Computed values

MACE-MPA-0+D3(BJ) (machine-learned potential) gives AsSbSe2Te in R3m an elastic stiffness constant C44 of 25.57 GPa and a Poisson's ratio (Voigt–Reuss–Hill average) of 0.318. PET-OMat-S (machine-learned potential) gives Mg3CdZn2Te6 in P3m1 an elastic stiffness constant C44 of 12.50 GPa, a Poisson's ratio (Voigt–Reuss–Hill average) of 0.326, a longitudinal wave velocity of the polycrystalline aggregate of 3.518 km s⁻¹, an isotropic aggregate VS of 1.788 km s⁻¹ and a Debye temperature from elastic wave velocities of 185.6 K.